Simulation summary

rev-vdW-DF2 run on Mo₂N(001) slab (β phase, Mo/N termination) with MoO₂(NH₃)Cl adsorbed (remark: some starts fell apart, so it may be short-lived) finished: shortest adsorbate-surface Mo-Mo bond length = 2.73 Å, closest Cl(ads)–Mo(surf) contact = 2.50 Å, closest O(ads)–Mo(surf) contact = 1.99 Å, intra-adsorbate Mo–Cl bond length = 2.51 Å, intra-adsorbate Mo–N bond length = 2.30 Å, longest N-H bond length in the adsorbate = 1.03 Å
rev-vdW-DF2 run on MoF5 adsorbed on Mo(321) (remark: some starts fell apart, so it may be short-lived) finished: shortest adsorbate-surface Mo-Mo bond length = 2.79 Å, closest F(ads)–Mo(surf) contact = 2.02 Å, longest Mo-F bond length in the adsorbate = 2.16 Å